Computed values

Zn adatom on free-standing O-doped 1H-TaS2 monolayer (one upper-face S replaced by O), at the highest point of the minimum-energy path through the sheet by rev-vdW-DF2 -> nearest-neighbor Zn–Ta distance 2.58 Å, structural deformation energy of the sheet 3.76 eV